Computed values

DFT-r2SCAN gives hexagonal Ge3 Mn1 Y1 (P6₃/mmc, #194) a mean net atomic charge of Y from Bader analysis of 1.72 e, a mean net atomic charge of Mn from Bader analysis of 0.54 e and a mean net atomic charge of Ge from Bader analysis of -0.75 e.